Computed values

According to r2SCAN+rVV10, initially clean RuAl(110) after adsorption of 1.0 F atoms per nm² (1.00 nm² surface cell) (remark: from a provisional projection; r2SCAN+rVV10's magnetism here may be an artefact) has a mean F-Ru ICOHP (added F bonded to 1 Al and 2 Ru) of -0.66 eV, a mean F-Ru bond order ICOBI (added F bonded to 1 Al and 2 Ru) of 0.09, a mean F-Al ICOHP (added F bonded to 1 Al and 2 Ru) of -5.83 eV and a mean F-Al bond order ICOBI (added F bonded to 1 Al and 2 Ru) of 0.45.